Calculated properties

## WMo2Nb [Ama2]
AM05 results
remark: doubtful: it includes the strain energy of another functional's geometry
ΔH_mix relative to Nb3W (Pm-3n) and Mo3W (Pm-3n): -27.49 meV per atom